Calculations on (CH3)2NNH2 on the (110) surface of molybdenum with rev-vdW-DF2 yield a d_min(N–Mo), adsorbate N to surface Mo of 2.28 Å, a d_C–N of the adsorbed species of 1.48 Å and an intra-adsorbate N–N bond length of 1.48 Å. Calculations on SiMe3(NMe2) adsorbed on bare β-Mo2N(001) (coverage 0.69 per nm², intact) with rev-vdW-DF2 (remark: the surface is metastable, as it has a lower form) yield a d_min(N_ads-Mo_surf) of 2.41 Å.